formula  system  functional  remark  activation barrier from the separately adsorbed reactants [eV]
the reaction Ta(CH3)3Cl2* + H* → Ta(CH3)2Cl2* + CH4* on Si-terminated TaSi2(10-12) precovered with 13.8 H per nm²  1.53 nm² cell  rev-vdW-DF2  this method missed its lab check on clean surfaces' barriers; the surface itself rearranges; the layer rearranges into a higher form than its reference, and a lower one may exist  1.28
the reaction ZrBr2* + H* → ZrBr* + HBr* on Si-terminated ZrSi2(021) (axes c < a < b)  -  RPBE//rev-vdW-DF2  only an estimate, as no saddle converged; the top lies below the separated reactants or products  1.88
*TiBr₄ + *H → *TiBr₃ + *HBr on C54-TiSi₂(111), Si-terminated, with 17.6 H/nm² preadsorbed  in-plane cell area 1.36 nm²  optB88-vdW//rev-vdW-DF2  the same calculation in rev-vdW-DF2 missed its lab check on clean surfaces' barriers; the surface itself rearranges; an adsorbed state may be short-lived; the layer has a lower arrangement that the search missed; the barrier may be too high, as the path starts above the reactants' lowest state; the layer rearranges into a higher form than its reference, and a lower one may exist; the search may have missed a lower arrangement of the layer; may include a further rebuilding of the surface; the path's real top is probably higher; only an estimate, as no saddle converged  2.37
surface reaction MoI₂* + H* → MoI* + HI* on the Si-terminated Mo₅Si₃(110) surface  -  optB88-vdW//rev-vdW-DF2  the same calculation in rev-vdW-DF2 missed its lab check; the path's real top is probably higher; only an estimate, as no saddle converged  2.71
elementary step Pt(cod)(ads) + O(ads) → Pt(ads) + cyclo[CH(O)CH₂CH₂CHCHCH₂CH₂CH](ads) on Pt(111)  cod: 1,5-cyclooctadiene  r2SCAN+rVV10//rev-vdW-DF2  the same calculation in rev-vdW-DF2 missed its lab check; the saddle is only one stage's, and another may be higher; DFT didn't follow the whole path  2.56
the reaction ZrCpCl3* + Al(CH3)3* → Al(CH3)3Cl* + ZrCpCl2* on Al-terminated D023-ZrAl3(110)  -  RPBE//rev-vdW-DF2  only an estimate, as no saddle converged  0.76
the reaction Rh(hfac)(CO)2* + O* → Rh(CF3C(O)CC(CF3)O)(CO)2* + OH* on Rh(211) precovered with 5.6 O per nm²  1.78 nm² cell, hfac: hexafluoroacetylacetonate  rev-vdW-DF2  this method missed its lab check on clean surfaces' barriers; the layer rearranges into a higher form than its reference, and a lower one may exist  2.03
the reaction Al(CH3CH(CH2)CH3)3Br* + TaBr4* → Al(CH3CH(CH2)CH3)2Br* + Ta(CH3CH(CH2)CH3)Br4* on Al-terminated Al3Ta(110)  -  r2SCAN+rVV10//rev-vdW-DF2  the same calculation in rev-vdW-DF2 missed its lab check; a much lower path may exist  1.86
MoF₆* + Si* → MoF₅* + SiF* at the Si-terminated (110) facet of Mo₃Si with 8.9 Si per nm² already preadsorbed  in-plane cell area 1.35 nm²  r2SCAN+rVV10//rev-vdW-DF2  the same calculation in rev-vdW-DF2 missed its lab check on clean surfaces' barriers; the barrier may be far too high, as the path may not begin at the reactant's lowest pose; the barrier may be too low, as DFT didn't follow the whole path; DFT didn't follow the whole path  1.85
reaction HCl* + O* → OH* + Cl* on Al/Cu-terminated θ-CuAl2(101)  -  optB88-vdW//rev-vdW-DF2  the same calculation in rev-vdW-DF2 missed its lab check  0.08
the reaction Ru(chd)(CO)3* + O* → Ru(cyclo[CH2CHCHCHCHCH])(CO)3* + OH* on Ru(10-15) precovered with 5.9 O per nm²  1.69 nm² cell, chd: 1,3-cyclohexadiene  optB88-vdW//rev-vdW-DF2  the same calculation in rev-vdW-DF2 missed its lab check on clean surfaces' barriers; a ligand is bound by another atom than usual; the layer rearranges into a higher form than its reference, and a lower one may exist; an adsorbed state may be short-lived; the search may have missed a lower arrangement of the layer  1.42
reaction Ir(hfac)(a) + O(a) → Ir(CF₃C(O)CC(CF₃)O)(a) + OH(a) on Ir(100)  hfac: hexafluoroacetylacetonate  rev-vdW-DF2  this method missed its lab check  1.03